Calculated properties

crystal, space group, case, functional, site spin magnetisation (Voronoi-cell integration) [electrons]
diamond cubic Si, "Fd-3m, cubic", "Ru_{i} defect, charge 0, spin 1, about Td symmetry, nucleus: Si with 4 Si at 2.33 to 2.39 Å and 1 Ru at 2.44 Å, 2.44 Å from the atom with the most spin, mean of 4 alike", PBEsol on HSE06 geometries, 0.120